{"compound": "orthorhombic Ca₂Sn", "method": "self-consistent phonons (a learned potential corrected by r2SCAN, on DFT's structure as the potential relaxed it when warm)", "σ^A (600 K, SCPH, r²SCAN-corrected ML potential)": 0.29}